PBEsol predicts that Li2GeO3 (space group Cmc21) (remark: without LO-TO splitting) has a highest phonon wavenumber at q = 0 (without LO–TO splitting) of 785 cm^-1.